Simulation summary

KMg4Sb3 (R-3m) | DFT (r2SCAN) (remark: without LO-TO splitting) | ω_max(Γ) 310 1/cm
V3Te2 (I4/mmm, tetragonal) | DFT (LDA) (remark: without LO-TO splitting) | ω_max(Γ) 341 1/cm
Cr4N (Cmmm, orthorhombic), at 7.5 GPa | DFT (r2SCAN) (remark: without LO-TO splitting) | ω_max(Γ) 648 1/cm
BaSrAuSb (F-43m) | DFT (PBEsol) (remark: without LO-TO splitting) | ω_max(Γ) 109 1/cm
LuCo2Ge2 (I4/mmm), +3% uniaxial strain along [001], other dimensions held | MACE-MPA-0 (machine-learned potential) (remark: without LO-TO splitting) | ω_max(Γ) 249 1/cm
ordered Cd0.375Hg0.25Zn0.375S (P3m1, trigonal), -3% biaxial strain in the (0001) plane, other dimensions held | PET-MAD-S 1.6+D3(BJ) (machine-learned potential) (remark: without LO-TO splitting) | ω_max(Γ) 369 1/cm
LiBaSeH (P4/nmm) | DFT (PBEsol) (remark: without LO-TO splitting) | ω_max(Γ) 644 1/cm
MgGeAs2O8 (C2/m, monoclinic) | MACE-MPA-0+D3(BJ) (machine-learned potential) (remark: without LO-TO splitting) | ω_max(Γ) 907 1/cm